Relaxed structures from a DFT study of the etch step (*Si)GeF3 → *SiF + GeF2(g) (GeF2 leaving; once the site has reacted with 2 F2; Ge in place of the reacting Si atom) on Si(100)-(2×1), with one F on each dimer atom

They can include metastable forms and reference structures, such as a clean host or a free molecule. Learned potentials proposed many of the starting structures, and made any amorphous part.

A slab (F10H16Si55), relaxed in r2SCAN+rVV10 with the first 32 atoms held:
81
Lattice="10.8715 0 0 0 10.8715 0 0 0 25" pbc="T T F"
H 0.806 0.806 6.004
H 6.24 0.804 6
H 1.912 1.912 6.004
H 7.35 1.914 6
H 3.523 3.523 6.004
H 8.957 3.522 6
H 4.63 4.63 6.004
H 10.068 4.632 6
H 0.804 6.24 6
H 6.241 6.241 6.004
H 1.914 7.35 6
H 7.348 7.348 6.004
H 3.522 8.957 6
H 8.959 8.959 6.004
H 4.632 10.068 6
H 10.066 10.066 6.004
Si 0 0 6.927
Si 5.436 0 6.927
Si 2.718 2.718 6.927
Si 8.154 2.718 6.927
Si 0 5.436 6.927
Si 5.436 5.436 6.927
Si 2.718 8.154 6.927
Si 8.154 8.154 6.927
Si 4.077 1.359 8.286
Si 9.513 1.359 8.286
Si 1.359 4.077 8.286
Si 6.795 4.077 8.286
Si 4.077 6.795 8.286
Si 9.513 6.795 8.286
Si 1.359 9.513 8.286
Si 6.795 9.513 8.286
Si 8.132 0.021 9.644
Si 5.445 2.699 9.647
Si 10.87 2.725 9.644
Si 8.172 5.415 9.618
Si 2.7 5.451 9.642
Si 0.026 8.125 9.642
Si 5.416 8.17 9.635
Si 2.724 0.009 9.67
Si 4.076 4.087 10.945
Si 6.825 6.809 10.907
Si 9.53 9.519 10.918
Si 1.39 1.427 11.017
Si 9.486 4.047 11.015
Si 6.775 1.352 11.068
Si 1.354 6.767 11.07
Si 4.066 9.496 11.055
Si 5.487 5.431 12.216
Si 8.16 8.172 12.247
Si 0.017 10.865 12.258
Si 8.154 2.707 12.441
Si 2.733 2.848 12.406
Si 10.804 5.405 12.403
Si 5.401 10.861 12.448
Si 2.723 8.124 12.458
Si 9.5 1.218 13.702
Si 6.77 4.145 13.713
Si 4.262 6.784 13.664
Si 9.445 6.836 13.693
Si 1.305 9.532 13.718
Si 6.844 9.465 13.708
Si 3.993 1.387 13.751
Si 1.143 3.967 13.817
F 3.576 5.693 14.627
Si 0.386 2.061 14.949
Si 7.672 5.945 14.941
Si 5.993 7.686 14.943
Si 10.37 8.615 14.905
Si 8.645 10.304 14.93
Si 2.186 0.447 14.952
Si 5.449 2.708 15.025
F 1.428 4.881 15.109
F 6.487 1.722 15.736
F 4.676 3.478 16.175
F 8.082 5.536 16.432
F 5.564 8.079 16.434
F 10.753 8.225 16.409
F 2.592 0.06 16.451
F 0.004 2.457 16.452
F 8.333 10.637 16.461
